Formula & Method & Remark & Result \\
\hline
R-3c NdAlO3(0001) on P212121 BaSiO3(001) & r²SCAN+rVV10 with HSE06 band edges & 4f levels left out & valence band offset of NdAlO₃ with respect to BaSiO₃ -0.57 eV; conduction band offset of NdAlO₃ with respect to BaSiO₃ -1.36 eV \\
I-42d ZnSnP2(100) on F-43m CdS(100), fit 2 & r²SCAN+rVV10 with dielectric-dependent hybrid r²SCAN band edges & not checked against measurements & valence band offset of ZnSnP₂ with respect to CdS 0.99 eV; conduction band offset of ZnSnP₂ with respect to CdS 0.17 eV \\
tetragonal SrAu₂O₄(110)/monoclinic zirconium molybdate (001) heterojunction & r²SCAN+rVV10 with HSE06 band edges & - & valence band offset of SrAu₂O₄ with respect to ZrMo₂O₈ 1.37 eV; conduction band offset of SrAu₂O₄ with respect to ZrMo₂O₈ 0.17 eV \\
tetragonal Ca₄Bi₂O(001)/cubic germanium(111) heterojunction & r²SCAN+rVV10 with HSE06 band edges & - & valence band offset of Ca₄Bi₂O with respect to Ge -0.48 eV; conduction band offset of Ca₄Bi₂O with respect to Ge -0.22 eV \\
monoclinic dicopper tin trisulfide (010)/cubic calcium pyroniobate (110) heterojunction & r²SCAN+rVV10 with HSE06 band edges & - & valence band offset of Cu₂SnS₃ with respect to Ca₂Nb₂O₇ 0.91 eV; conduction band offset of Cu₂SnS₃ with respect to Ca₂Nb₂O₇ -1.41 eV \\
F-43m ZnSe(110) on I-42d ZnSiAs2(110) & hybrid DFT (HSE06) & not checked against measurements & valence band offset of ZnSe with respect to ZnSiAs₂ -0.92 eV; conduction band offset of ZnSe with respect to ZnSiAs₂ -0.27 eV \\
P-4m2 AlGaAs2(112) [zincblende (110)] on P-4m2 Ga2AsP(112) [zincblende (110)], fit 3 & r²SCAN+rVV10 with HSE06 band edges & not checked against measurements & valence band offset of AlGaAs₂ with respect to Ga₂AsP -0.06 eV; conduction band offset of AlGaAs₂ with respect to Ga₂AsP -0.07 eV \\
monoclinic scandium tantalate (110)/cubic ScNiSb(110) heterojunction & r²SCAN+rVV10 with HSE06 band edges & - & valence band offset of ScTaO₄ with respect to ScNiSb -5.07 eV; conduction band offset of ScTaO₄ with respect to ScNiSb 0.36 eV \\